[r²SCAN] CuAuS (Cmcm): bulk over shear modulus = 6.04, longitudinal sound speed = 3.26 km/s, transverse sound speed = 1.20 km/s, mean sound speed = 1.36 km/s, Debye temperature = 148 K, minimum lattice thermal conductivity = 0.42 W/(m K)
[r2SCAN+rVV10] YPSe3S (P-1): electron mass (at 14° from b) = 0.57 m_e, electron mass (at 19° from the normal to the bc plane) = 0.77 m_e, electron mass (at 15° from the normal to the ab plane) = 3.0 m_e
[r2SCAN+rVV10] BaIr4Bi12 (Im-3), 193Ir Mössbauer spectroscopy: isomer shift against Ir metal (Ir) = -0.66 mm/s
[r²SCAN] Na4CuPu3S8 (R-3m): states at Fermi level with spin-orbit coupling = 0.80 per eV per atom
[r²SCAN] Co3Sn7 (Im-3m): absorption of a small sphere in water (400 to 700 nm) = 8.1 μm²/μm³, absorption of a small sphere in water (700 to 1350 nm) = 3.2 μm²/μm³
[r²SCAN] BaNiZn2Ga (P4/mmm): net magnetic moment = 0.10 μB/atom
[r2SCAN+rVV10] Cs4Y3USe8 (R-3m): sizes of spin moments (with spin-orbit coupling, U) = 2.53 μB, net spin moment (with spin-orbit coupling) = 2.88 μB per formula unit
[r²SCAN] Ca4Pd4Ga3 (C2/c): volume = 20.9 Å³/atom